Calculated properties

crystal	space group	case	method	remark	IP [eV]
KSnF3	R-3	(10-11) surface, 10.7 Å film	HISS	-	6.17
CdO(111) surface	Pm$\bar{3}$n	5.4 Å film	N12	-	5.58
TlInF3	I4/mmm	(100) surface, 6.5 Å film	PBEsol	-	5.41
ordered Cs$_{0.6}$Rb$_{0.4}$I(100) surface	C2/m	22.9 Å film	HISS	-	5.80
SnGeS2Se2	Cm	sheet, 1 layer	HSE06+D3	doubtful	6.41
MgCdZn3Te5	R3m	(11-20) surface, 8.8 Å film	HSE06	-	5.87
Pb5Se2Te3	R-3m	(11-20) surface, 8.9 Å film	r2SCAN	-	4.90
Bi2InS4I	C2/m	(010) surface, 5.9 Å film	PBEsol	-	5.52
Cu$_{2}$CdSiSe$_{3}$Te(010) surface	Cm	12.3 Å film	PBEsol	-	5.28
BaCaAsF	-	film, in (101) orientation,, about 8 Å thick (on the ordered crystal's own axes)	r2SCAN	-	3.47
GaS$_{2}$	P$\bar{1}$	two-dimensional structure, 3 layers	HISS	-	6.11
ordered Cd$_{0.4}$Zn$_{0.6}$S$_{0.2}$Te$_{0.8}$(11$\bar{2}$0) surface	R3m	4.3 Å film	PBEsol	-	5.55
LiInS2	Pna21	(100) surface, 3.4 Å film	PBEsol	-	6.17
CaAgAsO$_{4}$(100) surface	I$\bar{4}$	11.1 Å film	r2SCAN	-	5.95
ordered In$_{0.25}$Al$_{0.75}$P$_{0.75}$As$_{0.25}$(010) surface	Cm	7.9 Å film	r2SCAN+D3(BJ)-ATM	-	5.80
AlVO4	C2/m	(001) surface, 18.1 Å film	PBEsol	-	7.11
ordered In$_{0.75}$Ga$_{0.25}$P(100) surface	I$\bar{4}$2m	8.7 Å film	LDA	-	5.41
InGa$_{2}$P$_{2}$Sb(010) surface	Imm2	8.2 Å film	HSE06	-	4.70
TiS(100) surface	I4$_{1}$md	11.2 Å film	r2SCAN+D3(BJ)-ATM	-	4.51
CoCl3	P-31m	sheet, 1 layer	HISS	-	8.89
Na$_{2}$ZnSiSe$_{4}$(100) surface	I$\bar{4}$	16.6 Å film	HISS	-	6.73
MgAgCl$_{3}$(11$\bar{2}$0) surface	R$\bar{3}$	6.5 Å film	r2SCAN+D4	-	7.24
LiZrRhSn	F-43m	(110) surface, 4.5 Å film	optB88-vdW	-	3.22
CuTa$_{2}$O$_{6}$(001) surface	P$\bar{1}$	17.8 Å film	r2SCAN	not the ground state	5.36
Ag2GeTe3	Cmc21	(110) surface, 6.6 Å film	r2SCAN	-	5.36
Te$_{2}$As$_{2}$Se	-	Sc$_{Te}$ center in a sheet, 1 in 24	HISS	doubtful	5.33
BeHgS$_{2}$(11$\bar{2}$0) surface	R3m	9.3 Å film	LDA+SOC	-	5.91
Rb2K2BeAs2	-	(11-20) film, about 8 Å thick (on the ordered crystal's own axes), with Fe for the outermost Be	HISS	-	2.95
HgZn$_{2}$S$_{2}$Se(11$\bar{2}$0) surface	P3m1	4.0 Å film	HISS+SOC	-	6.79
Ga$_{3}$PAs$_{2}$(110) surface	Cmc2$_{1}$	11.6 Å film	r2SCAN+SOC	-	5.30
K$_{2}$SrCd$_{2}$O$_{4}$(010) surface	C2/m	3.7 Å film	PBEsol	-	3.30
Pb3SSeTe	C2/m	(110) surface, 12.4 Å film	r2SCAN+rVV10	-	4.80